DFT-r2SCAN run on tetragonal ScNiIrSi3 (#139) finished: magnetic moment = 0.00 μB/atom